DFT results

Calculations on NbRu4Ga3 [Im-3m, #229] with r²SCAN yield a D_calc of 10.46 g/cm³, an energy relative to competing phases of 33 meV/atom, an E_coh of 5.46 eV atom⁻¹ and a DOS at E_F of 0.47 per eV per atom. Calculations on CaNiH3 [Pm-3m] with revTPSS yield a D_calc of 3.90 g/cm³ and a DOS at E_F of 0.18 per eV per atom.